[Si(C2O4)3]2− in water, octahedral, singlet, ligand bound by 6 carboxyl O; ligand, in any protonation state: oxalate
functional: B3LYP-D4/C-PCM with no outer waters
vibrational zero-point energy: 223.3 kJ/mol
silicon coordination number (CN): 6